First-principles data

When the aqueous equilibrium [CrO3(OH)]⁻ ⇌ [CrO4]²⁻ + H⁺ is calculated with DLPNO-CCSD(T)/CBS//B3LYP-D4 plus ωB97M-V/SMD solvation with no outer waters and a literature proton hydration energy (remark: the same calculation in ωB97M-V/SMD missed its lab check; the method's mean absolute error on like measurements is 4.4 log units; a large T1 diagnostic), the −log₁₀ K<sub>a</sub> (T = 25 °C) is 14.2. When a shorted FeCAP made of (001)-oriented Pca21 Hf<sub>0.5</sub>Zr<sub>0.5</sub>O<sub>2</sub> and Mo(110) electrodes (8 cation planes thick, ordered alloy, bcc Mo strained to fit the film, abrupt single-domain model, polarization counted from cubic fluorite, with W in place of all the outermost cations and 1 O added for each outermost cation at its top interface, polarized toward the top interface, at the interface that the polarization points away from) is calculated with r²SCAN+rVV10 (remark: not checked against measurements), the distance between the film's outermost cation plane and the first electrode plane is 2.79 Å, the first-layer buckling of the electrode is 0.27 Å, the electrode Bader charge (half nearest the interface) is 3.02 e/nm², the average Bader charge of the film's outermost O atoms is -1.25 e and the maximum height of the film's O atoms above its outermost cation plane is 1.47 Å. When polar orthorhombic (Pca21) ZrO<sub>2</sub> with Sr on 3.12% of the cation sites and compensating vacancies on 1.56% of the O sites ((001) film at +3% biaxial strain, one quasi-random Zr31SrO63 cell) is calculated with HSE06 on r²SCAN+rVV10 geometries (remark: not checked against measurements), the theoretical band-gap energy (counting any defect levels) is 4.9 eV. When the reaction 3 MoH2Cp2(g) + 1/2 Si2H6(g) → Mo3Si(s) + 6 CpH(g) + 3/2 H2(g) is calculated with ωB97M(2) with measured sublimation enthalpies and rev-vdW-DF2's formation energy of the solid (remark: the same calculation in ωB97M-V missed its lab check), the ΔH<sub>r</sub> at 298 K is -0.70 eV. We ran r²SCAN-D4//ωB97X-D3(BJ) on the DEA reaction of an isolated Ge(NH<sub>2</sub>) molecule yielding Ge⁻ and neutral NH<sub>2</sub> (remark: not checked against measurements) and found that its thermochemical threshold E<sub>th</sub>(0 K) is 2.17 eV. We ran scalar-relativistic r²SCAN on an isolated He⁰–Re⁰ atom pair (lowest electronic state found, classical scattering by the repulsive part of the potential, Re striking He at rest, by laboratory energy) (remark: not checked against measurements) and found that its S<sub>n</sub>(E = 4752 eV) is 336 eV Å², its S<sub>n</sub>(E = 14256 eV) is 533 eV Å², its S<sub>n</sub>(E = 47521 eV) is 768 eV Å² and its S<sub>n</sub>(E = 142564 eV) is 925 eV Å². We ran scalar-relativistic r²SCAN on an isolated C⁰–Sb⁰ atom pair (lowest electronic state found) and found that its energy separation of the two lowest-lying electronic configurations found at an internuclear distance of 0.4 Å is 0.56 eV, its energy separation of the two lowest-lying electronic configurations found at an internuclear distance of 0.7 Å is 0.12 eV, its energy separation of the two lowest-lying electronic configurations found at an internuclear distance of 0.8 Å is 0.30 eV, its energy separation of the two lowest-lying electronic configurations found at an internuclear distance of 0.9 Å is 0.09 eV, its energy separation of the two lowest-lying electronic configurations found at an internuclear distance of 1 Å is 0.92 eV and its energy separation of the two lowest-lying electronic configurations found at an internuclear distance of 1.8 Å is 0.97 eV. We ran HSE06 on r²SCAN geometries on a Zn atom (bonded to 4 O; 3.00 Å from the defect) at an O vacancy holding two H (charge +2; as one H on metal and a hydroxyl; the missing O was bonded to 2 In and 2 Zn; nearest metals Zn at 1.9 Å, Zn at 2.0 Å, In at 2.3 Å, In at 2.7 Å and Ga at 3.5 Å) in low-density amorphous InGaZnO<sub>4</sub> (5.24 g/cm³) (remark: such values missed their lab check; a learned potential made the glass) and found that its zinc-67 quadrupolar coupling C_Q is 33.5 MHz. When a C atom (in C5HF6O2; bonded to H and 2 C) of reacted hexafluoroacetylacetone (enol) (split into C5HF6O2 (on Zr) and H (on O)) on bare monoclinic ZrO2(-111) (coverage 0.75 per nm²) is calculated with HSE06 ΔSCF on r²SCAN+rVV10 geometries (remark: not checked against measurements; other products may be lower), the C 1s binding energy shift vs. C bound to H and 2 C in gaseous hexafluoroacetylacetone is -1.47 eV. When an O atom (bonded to 2 In and 1 Ga; to 2 In, 1 Ga and 1 Zn without the defect; 2.56 Å from the defect) at interstitial H (charge -1; as H on metal; nearest metals Ga at 1.8 Å, In at 2.0 Å, Zn at 2.4 Å, In at 2.5 Å and Ga at 2.8 Å) in amorphous In-Ga-Zn oxide (In:Ga:Zn = 3:2:1) is calculated with r2SCAN (remark: such values missed their lab check; a learned potential made the glass; usually not the lowest form at this charge; includes a lasting rearrangement of the glass), the ¹⁷O C_Q is 3.26 MHz and the EFG asymmetry parameter η is 0.57. We ran RPBE on pseudomorphic Ag on Hf(0001) (remark: the same calculation in r2SCAN+rVV10 missed its lab check on wetting; the slab's magnetism may be an artefact) and found that its ΔE per atom for adding monolayer 1 from unstrained bulk metal (< 0 for wetting) is -0.55 eV, its energy cost per atom of growing monolayer 2 from strain-free bulk metal is 0.09 eV, its energy cost per atom of growing monolayer 3 from strain-free bulk metal is 0.13 eV, its formation energy of the first monolayer per unit area, from the bulk metal and the bare substrate is -0.98 J m-2, its binding energy per atom of the first monolayer relative to free atoms (positive = bound) is 2.57 eV and its E<sub>buried</sub> − E<sub>overlayer</sub> per film atom, for the first monolayer under the top substrate layer is 1.02 eV. When an In atom (neighbours O at 2.07, 2.13, 2.17, 2.26, 2.34 and 2.35 Å; nearest metal Ga at 2.96 Å; 4.66 Å from the defect) at an O vacancy (charge +1; the missing O was bonded to 4 Zn; nearest metals Zn at 1.8 Å, Zn at 1.9 Å, Zn at 2.0 Å, Zn at 3.0 Å and Zn at 3.3 Å) in amorphous indium gallium zinc oxide with an atomic ratio of In:Ga:Zn = 1:1:4 is calculated with LAK on r²SCAN geometries (remark: a learned potential made the glass; it may ionize in a larger cell; this form is never the stable one in HSE06), the integrated s spin density within the atom's PAW sphere is 0.004 electrons, the n<sub>p</sub>↑ − n<sub>p</sub>↓ within the atomic PAW sphere is 0.001 electrons and the d-projected spin population within the atomic PAW sphere is 0.000 electrons.